1. IrSi (Pnma), free-standing 1.25 nm thick (101) film, 18 atomic layers, both faces Ir-terminated and cut 0.21 Å above the next Si layer, 300 K, current along [10-1]: PBEsol + non-self-consistent spin-orbit coupling on rescaled r2SCAN geometries (remark: not checked against measurements; functionals differ widely on its moments) width-normalised Sharvin conductance GSh/W 5.03 G₀/nm, ballistic conductance normalised to cross-sectional area 0.314 ×10¹⁵ S/m², ballistic conductance per area normalized to the bulk value 1.20, conductivity relative to bulk at the same constant relaxation time 0.909
2. TiSi2 (Fddd), free-standing 0.87 nm thick (111) film, with a the shortest axis and c the longest, 14 atomic layers, both faces Si-terminated and cut 0.28 Å above the next Si layer, with 4.4 O atoms/nm² adsorbed in an ordered layer on the top face, 300 K, current along [1-10]: PBEsol on rescaled r2SCAN geometries (remark: not checked against measurements; partly reconstructed from the ideal cut) width-normalized ballistic conductance at ΔEF = -0.2 eV 4.85 G₀/nm, width-normalized ballistic conductance at ΔEF = -0.1 eV 5.04 G₀/nm, width-normalized ballistic conductance at ΔEF = +0.1 eV 3.57 G₀/nm, width-normalized ballistic conductance at ΔEF = +0.2 eV 3.45 G₀/nm
3. Al3Pd2 (P-3m1), free-standing 1.9 nm thick (10-10) film, 16 atomic planes, both outermost planes Al, [0001] transport at 300 K: PBEsol + non-self-consistent spin-orbit coupling on rescaled r2SCAN geometries (remark: not checked against measurements) width-normalised Sharvin conductance GSh/W 8.44 G₀/nm, ballistic conductance normalised to cross-sectional area 0.345 ×10¹⁵ S/m², ballistic conductance per area normalized to the bulk value 0.768, conductivity relative to bulk at the same constant relaxation time 0.699
4. TaC (tantalum carbide) (Fm-3m), free-standing 0.22 nm thick (100) film, 1 monolayer, 300 K, transport along [001]: RPBE on rescaled r2SCAN geometries (remark: not checked against measurements) width-normalised Sharvin conductance GSh/W 1.77 G₀/nm, ballistic conductance normalised to cross-sectional area 0.609 ×10¹⁵ S/m², ballistic conductance per area normalized to the bulk value 0.656, conductivity relative to bulk at the same constant relaxation time 0.307, relative contribution of the majority spin channel to the total ballistic conductance 92 %
5. HfSi2 (hafnium disilicide) (Cmcm), free-standing 1.7 nm thick (010) film, 11-atomic-layer slab, both surfaces Si-terminated, unrelaxed spacing of 2.10 Å to the subsurface Hf layer, T = 300 K, transport along [001]: PBEsol on rescaled r2SCAN geometries (remark: not checked against measurements) width-normalised Sharvin conductance GSh/W 12.0 G₀/nm, ballistic conductance normalised to cross-sectional area 0.547 ×10¹⁵ S/m², ballistic conductance per area normalized to the bulk value 1.30, conductivity relative to bulk at the same constant relaxation time 1.14
6. MoP (molybdenum phosphide) (P-6m2), free-standing 0.65 nm thick (11-20) film, 4 layers of atoms, upper face decorated with ordered chlorine adatoms (5.6 nm⁻²), J ∥ [0001], T = 300 K: PBEsol + non-self-consistent spin-orbit coupling on rescaled r2SCAN geometries (remark: not checked against measurements; functionals differ widely on its moments; the adsorbed atoms are so close that they probably repel and overlap) width-normalized ballistic conductance at ΔEF = -0.2 eV 4.10 G₀/nm, width-normalized ballistic conductance at ΔEF = -0.1 eV 4.42 G₀/nm, width-normalized ballistic conductance at ΔEF = +0.1 eV 4.42 G₀/nm, width-normalized ballistic conductance at ΔEF = +0.2 eV 5.15 G₀/nm
7. Al3Ni2 (P-3m1), free-standing 1.8 nm thick (10-10) film, 16 atomic planes, both outermost planes Al, [1-210] transport at 300 K: PBEsol on rescaled r2SCAN geometries (remark: not checked against measurements) width-normalised Sharvin conductance GSh/W 11.9 G₀/nm, ballistic conductance normalised to cross-sectional area 0.513 ×10¹⁵ S/m², ballistic conductance per area normalized to the bulk value 0.861, conductivity relative to bulk at the same constant relaxation time 0.730
8. CuAl2 (copper dialuminide) (I4/mcm), free-standing 0.8 nm thick (100) film, 8 atomic layers, Al termination on both faces, as-cut d12 = 1.09 Å to the subsurface Al layer, ordered N overlayer on the top face, coverage 3.5 atoms nm⁻², T = 300 K, I ∥ [010]: DFT-r2SCAN (remark: not checked against measurements; partly reconstructed from the ideal cut) width-normalised Sharvin conductance GSh/W 5.66 G₀/nm, ballistic conductance normalised to cross-sectional area 0.549 ×10¹⁵ S/m², ballistic conductance per area normalized to the bulk value 0.591, conductivity relative to bulk at the same constant relaxation time 0.328, ballistic conductance relative to the clean film along the same crystal direction 0.727
9. CoSi (cobalt monosilicide) (P2_13), free-standing 0.76 nm thick (111) film, non-symmetric slab of 12 atomic layers, top terminated by Co at 0.71 Å above the next Si plane, ordered O adsorbate layer at 3 atoms/nm² on that face, 300 K, conduction along [10-1]: DFT-r2SCAN (remark: not checked against measurements; magnetic here, unlike the bulk, perhaps spuriously; functionals differ widely on its moments; very sensitive to the Fermi level) width-normalised Sharvin conductance GSh/W 0.944 G₀/nm, ballistic conductance normalised to cross-sectional area 0.0963 ×10¹⁵ S/m², ballistic conductance per area normalized to the bulk value 1.46, conductivity relative to bulk at the same constant relaxation time 1.69, relative contribution of the majority spin channel to the total ballistic conductance 98 %, ballistic conductance relative to the clean film along the same crystal direction 0.526
10. TiAl (titanium aluminide) (P4/mmm), free-standing 3.01 nm thick (111) film, slab of 13 atomic layers, T = 300 K, current in the [11-2] direction, Miller indices based on the 4-atom cell: DFT-r2SCAN (remark: not checked against measurements; magnetic here, unlike the bulk, perhaps spuriously; functionals differ widely on its moments) width-normalised Sharvin conductance GSh/W 18.2 G₀/nm, ballistic conductance normalised to cross-sectional area 0.468 ×10¹⁵ S/m², ballistic conductance per area normalized to the bulk value 0.588, conductivity relative to bulk at the same constant relaxation time 0.433, relative contribution of the majority spin channel to the total ballistic conductance 54 %
11. PdSi (palladium monosilicide) (Pnma), free-standing 0.61 nm thick (001) film, 8-atomic-layer slab, both surfaces Si-terminated, unrelaxed spacing of 0.73 Å to the subsurface Pd layer, T = 300 K, transport along [010]: DFT-r2SCAN (remark: not checked against measurements) width-normalised Sharvin conductance GSh/W 5.66 G₀/nm, ballistic conductance normalised to cross-sectional area 0.715 ×10¹⁵ S/m², ballistic conductance per area normalized to the bulk value 1.46, conductivity relative to bulk at the same constant relaxation time 1.28
12. Mo (molybdenum) (Im-3m), free-standing 1.18 nm thick (111) film, 13 layers of atoms, upper face decorated with ordered nitrogen adatoms (5.8 nm⁻²), J ∥ [10-1], T = 300 K: DFT-r2SCAN (remark: not checked against measurements) width-normalised Sharvin conductance GSh/W 6.53 G₀/nm, ballistic conductance normalised to cross-sectional area 0.427 ×10¹⁵ S/m², ballistic conductance per area normalized to the bulk value 0.371, conductivity relative to bulk at the same constant relaxation time 0.107, ballistic conductance relative to the clean film along the same crystal direction 0.900
13. ZrSi2 (zirconium disilicide) (Cmcm), free-standing 4.71 nm thick (010) film, 31-atomic-layer slab, both surfaces Si-terminated, unrelaxed spacing of 2.14 Å to the subsurface Zr layer, T = 300 K, transport along [001]: RPBE on rescaled r2SCAN geometries (remark: not checked against measurements) width-normalised Sharvin conductance GSh/W 23.0 G₀/nm, ballistic conductance normalised to cross-sectional area 0.376 ×10¹⁵ S/m², ballistic conductance per area normalized to the bulk value 0.987, conductivity relative to bulk at the same constant relaxation time 0.880
14. TiN (Fm-3m), free-standing 1.06 nm thick (100) film, 5 atomic layers, with 5.6 F atoms/nm² adsorbed in an ordered layer on the top face, 300 K, current along [001]: RPBE on rescaled r2SCAN geometries (remark: not checked against measurements) width-normalised Sharvin conductance GSh/W 13.6 G₀/nm, ballistic conductance normalised to cross-sectional area 0.985 ×10¹⁵ S/m², ballistic conductance per area normalized to the bulk value 0.897, conductivity relative to bulk at the same constant relaxation time 0.784, ballistic conductance relative to the clean film along the same crystal direction 0.849
15. NbAs (niobium arsenide) (I4_1md), free-standing 0.68 nm thick (112) film, asymmetric slab of 6 atomic layers, ordered Cl adlayer of 3.2 atoms/nm² on the Nb-terminated top surface, T = 300 K, transport along [1-10]: RPBE on rescaled r2SCAN geometries (remark: not checked against measurements; functionals differ widely on its moments; very sensitive to the Fermi level) width-normalized ballistic conductance at ΔEF = -0.2 eV 1.69 G₀/nm, width-normalized ballistic conductance at ΔEF = -0.1 eV 1.36 G₀/nm, width-normalized ballistic conductance at ΔEF = +0.1 eV 2.20 G₀/nm, width-normalized ballistic conductance at ΔEF = +0.2 eV 2.46 G₀/nm
16. Ti (titanium) (P6_3/mmc), free-standing 0.93 nm thick (0001) film, conduction along [11-20] at 300 K, 4 atomic planes thick: RPBE on rescaled r2SCAN geometries (remark: not checked against measurements; the relaxation wasn't fully converged; functionals differ widely on its moments) width-normalized ballistic conductance at ΔEF = -0.2 eV 6.66 G₀/nm, width-normalized ballistic conductance at ΔEF = -0.1 eV 6.84 G₀/nm, width-normalized ballistic conductance at ΔEF = +0.1 eV 11.4 G₀/nm, width-normalized ballistic conductance at ΔEF = +0.2 eV 11.9 G₀/nm